Simulation summary

compound  case  method  remark  formation energy in charge state 0 [eV]
interstitially incorporated N2 molecule in amorphous InGaZnO4 prepared by melt quenching at 270 K/ps  next to a void, where at charge 0 it settles as molecular N2, both N atoms lacking metal bonds, Fermi level at the bottom of the conduction band, N2 gas as the reference state  HSE06 (relaxed in HSE06)  a learned potential made the glass; not checked against measurements; without dispersion; one site in one model  0.24